1. Y₂P₄O₁₃ (C222₁, orthorhombic), mobile electrons: HSE06 with spin–orbit coupling highest power factor over relaxation time (300 K) 3.0 ×10¹⁰ W/(m K² s), highest power factor over relaxation time (600 K) 8.1 ×10¹⁰ W/(m K² s), highest power factor over relaxation time (900 K) 12 ×10¹⁰ W/(m K² s)
2. α-Hg2MoO4 (C2/c), holes: r2SCAN with spin–orbit coupling highest power factor over relaxation time (with a coefficient of at least 100 microvolt per K, 300 K) 9.8 ×10¹⁰ W/(m K² s)
3. SbF₅ (C2/c, monoclinic), free holes: r2SCAN with spin–orbit coupling (remark: The holes are so heavy that they may hop rather than move in bands, which the calculation assumes) highest power factor over relaxation time (300 K) 8.6 ×10¹⁰ W/(m K² s), highest power factor over relaxation time (600 K) 8.2 ×10¹⁰ W/(m K² s), highest power factor over relaxation time (900 K) 7.1 ×10¹⁰ W/(m K² s)
4. ZnGaAlO4 (Imma), electrons: r2SCAN with spin–orbit coupling highest power factor over relaxation time (300 K) 2.3 ×10¹⁰ W/(m K² s), highest power factor over relaxation time (600 K) 6.4 ×10¹⁰ W/(m K² s), highest power factor over relaxation time (900 K) 12 ×10¹⁰ W/(m K² s)
5. Cs₃N₄H₁₂F₃ (I4̄3d, cubic), mobile electrons: r2SCAN with spin–orbit coupling highest power factor over relaxation time (300 K) 2.8 ×10¹⁰ W/(m K² s), highest power factor over relaxation time (600 K) 7.6 ×10¹⁰ W/(m K² s), highest power factor over relaxation time (900 K) 14 ×10¹⁰ W/(m K² s)
6. Cd₂HgTe₃ (Cc, monoclinic), mobile electrons: HSE06 with spin–orbit coupling highest power factor over relaxation time (300 K) 0.96 ×10¹⁰ W/(m K² s), highest power factor over relaxation time (600 K) 2.6 ×10¹⁰ W/(m K² s), highest power factor over relaxation time (900 K) 4.8 ×10¹⁰ W/(m K² s)
7. GaHgSbTe (R3m, rhombohedral), mobile electrons: HSE06 with spin–orbit coupling highest power factor over relaxation time (with a coefficient of at least 100 microvolt per K, 300 K) 0.57 ×10¹⁰ W/(m K² s)
8. Pb₂OF₂ (P4₂/nmc, tetragonal), mobile electrons: r2SCAN with spin–orbit coupling highest power factor over relaxation time (300 K) 3.3 ×10¹⁰ W/(m K² s), highest power factor over relaxation time (600 K) 9.1 ×10¹⁰ W/(m K² s), highest power factor over relaxation time (900 K) 16 ×10¹⁰ W/(m K² s)
9. alpha-AlCaF₅, mobile electrons: HSE06 with spin–orbit coupling highest power factor over relaxation time (300 K) 3.2 ×10¹⁰ W/(m K² s), highest power factor over relaxation time (600 K) 8.9 ×10¹⁰ W/(m K² s), highest power factor over relaxation time (900 K) 16 ×10¹⁰ W/(m K² s)
10. stillwellite-type BaBPO₅, free holes: HSE06 with spin–orbit coupling highest power factor over relaxation time (300 K) 8.2 ×10¹⁰ W/(m K² s), highest power factor over relaxation time (600 K) 12 ×10¹⁰ W/(m K² s), highest power factor over relaxation time (900 K) 12 ×10¹⁰ W/(m K² s)
11. LaCuTeS (P21/c), holes: r2SCAN with spin–orbit coupling (remark: The undoped crystal's own electrons and holes change the coefficient by 10 μV/K or more up to 10¹⁸ per cm³ at 600 K and up to 10¹⁹ at 900 K, and the second set's often at heavier doping and lower temperature too. Those values hang on the gap, and on giving electrons and holes the same relaxation time. r2SCAN usually makes a gap too narrow. HSE06 gives these bands a gap of 0.87 eV) highest power factor over relaxation time (with a coefficient of at least 100 microvolt per K, 300 K) 2.5 ×10¹⁰ W/(m K² s)
12. C6H15NO8 (P21), electrons: r2SCAN with spin–orbit coupling (remark: The electrons are so heavy that they may hop rather than move in bands, which the calculation assumes) highest power factor over relaxation time (300 K) 5.6 ×10¹⁰ W/(m K² s), highest power factor over relaxation time (600 K) 5.1 ×10¹⁰ W/(m K² s), highest power factor over relaxation time (900 K) 3.9 ×10¹⁰ W/(m K² s)
13. zircon-type ZrSiO₄, free holes: r2SCAN with spin–orbit coupling highest power factor over relaxation time (with a coefficient of at least 100 microvolt per K, 300 K) 9.6 ×10¹⁰ W/(m K² s)
14. GaSc₃C (Pm3̄m, cubic), free holes: HSE06 with spin–orbit coupling highest power factor over relaxation time (300 K) 6.8 ×10¹⁰ W/(m K² s), highest power factor over relaxation time (600 K) 22 ×10¹⁰ W/(m K² s), highest power factor over relaxation time (900 K) 36 ×10¹⁰ W/(m K² s)
15. VNbO₅ (P4/nmm, tetragonal), mobile electrons: HSE06 with spin–orbit coupling highest power factor over relaxation time (300 K) 12 ×10¹⁰ W/(m K² s), highest power factor over relaxation time (600 K) 27 ×10¹⁰ W/(m K² s), highest power factor over relaxation time (900 K) 40 ×10¹⁰ W/(m K² s)
16. NbSr₂N₃ (C2/c, monoclinic), free holes: r2SCAN with spin–orbit coupling highest power factor over relaxation time (300 K) 10 ×10¹⁰ W/(m K² s), highest power factor over relaxation time (600 K) 16 ×10¹⁰ W/(m K² s), highest power factor over relaxation time (900 K) 19 ×10¹⁰ W/(m K² s)
17. AuNb(PO4)2 (C2/m), electrons: r2SCAN with spin–orbit coupling highest power factor over relaxation time (300 K) 8.6 ×10¹⁰ W/(m K² s), highest power factor over relaxation time (600 K) 27 ×10¹⁰ W/(m K² s), highest power factor over relaxation time (900 K) 39 ×10¹⁰ W/(m K² s)
18. iridarsenite (IrAs2) (P21/c), holes: HSE06 with spin–orbit coupling highest power factor over relaxation time (300 K) 26 ×10¹⁰ W/(m K² s), highest power factor over relaxation time (600 K) 68 ×10¹⁰ W/(m K² s), highest power factor over relaxation time (900 K) 99 ×10¹⁰ W/(m K² s)
19. ZnGeAsP (I2₁2₁2₁, orthorhombic), mobile electrons: r2SCAN with spin–orbit coupling highest power factor over relaxation time (300 K) 20 ×10¹⁰ W/(m K² s), highest power factor over relaxation time (600 K) 64 ×10¹⁰ W/(m K² s), highest power factor over relaxation time (900 K) 110 ×10¹⁰ W/(m K² s)
20. TiHfO₄ (P2/c, monoclinic), mobile electrons: HSE06 with spin–orbit coupling highest power factor over relaxation time (300 K) 17 ×10¹⁰ W/(m K² s), highest power factor over relaxation time (600 K) 30 ×10¹⁰ W/(m K² s), highest power factor over relaxation time (900 K) 33 ×10¹⁰ W/(m K² s)
21. monoclinic AgO, mobile electrons: HSE06 with spin–orbit coupling highest power factor over relaxation time (300 K) 18 ×10¹⁰ W/(m K² s), highest power factor over relaxation time (600 K) 41 ×10¹⁰ W/(m K² s), highest power factor over relaxation time (900 K) 65 ×10¹⁰ W/(m K² s)
22. Be4Te3Se (P-4m2), electrons: HSE06 with spin–orbit coupling highest power factor over relaxation time (300 K) 6.5 ×10¹⁰ W/(m K² s), highest power factor over relaxation time (600 K) 21 ×10¹⁰ W/(m K² s), highest power factor over relaxation time (900 K) 42 ×10¹⁰ W/(m K² s)
23. SnTiSr₂O₆ (C2/m, monoclinic), free holes: HSE06 with spin–orbit coupling highest power factor over relaxation time (300 K) 26 ×10¹⁰ W/(m K² s), highest power factor over relaxation time (600 K) 52 ×10¹⁰ W/(m K² s), highest power factor over relaxation time (900 K) 67 ×10¹⁰ W/(m K² s)
24. WGe2 (I4/mmm), holes: r2SCAN with spin–orbit coupling (remark: The undoped crystal's own electrons and holes change the coefficient by 10 μV/K or more up to 10²¹ per cm³ at 300 K, up to 10²¹ at 600 K and up to 10²¹ at 900 K, and the second set's often at heavier doping and lower temperature too. Those values, of which some even have their sign reversed, hang on the overlap, and on giving electrons and holes the same relaxation time. HSE06 gives these bands no gap) highest power factor over relaxation time (300 K) 1.7 ×10¹⁰ W/(m K² s), highest power factor over relaxation time (600 K) 1.2 ×10¹⁰ W/(m K² s), highest power factor over relaxation time (900 K) 0.14 ×10¹⁰ W/(m K² s)